With transition-state theory on HSE06-D3(BJ)//r2SCAN+rVV10, we obtain for the reaction SiH2Cl* + H* → SiH2* + HCl(g) (elimination from an adsorbed fragment; the group's Cl leaves with the other site's H) at two bonded surface atoms (Si-SiH2Cl and C-H) on otherwise H-covered 4H-SiC(11-20) (1.07 nm² cell) (remark: not checked against measurements; the reference surface relaxed to a lower form) a common logarithm of the barrier-crossing rate coefficient in s⁻¹ at 1100 °C of 0.4, a common logarithm of the barrier-crossing rate coefficient in s⁻¹ at 1350 °C of 2.4 and a common logarithm of the barrier-crossing rate coefficient in s⁻¹ at 1600 °C of 3.9. Calculations on cadmium at the gallium position next to cadmium at the gallium position in GaP (gallium phosphide) (lowest-energy configuration for each charge state) with DD-r2SCAN (remark: the pair may not be bound; not checked against measurements) yield a charge-state transition level (−1/−2) referenced to the VBM of 0.66 eV, a d(E_T − E_V)/dp, -1/-2 level of 6 meV/GPa and a d(E_C − E_T)/dp, -1/-2 level of -23 meV/GPa. Calculations on scandium at the hafnium position in HfSiO₄ (hafnium silicate) [I4₁/amd] (charge -1, atom: O with 1 Si at 1.61 Å, 1 Sc at 2.13 Å and 1 Hf at 2.21 Å, 2.1 Å from the defect) with PBEsol ΔSCF on r2SCAN geometries (remark: such values missed their lab check) yield an E_B(O 1s) − E_B(O 1s, perfect crystal) of -0.66 eV. With r2SCAN+rVV10, we obtain for C2H4 adsorbed on hydroxylated wurtzite ZnO(0001), with 5.6 bridging OH per nm² (coverage 0.92 per nm², intact) (remark: not checked against measurements; the slab has an unscreened polarization field; a bond of the surface opens) an energy of adsorption, negative when adsorption is favorable of -0.66 eV.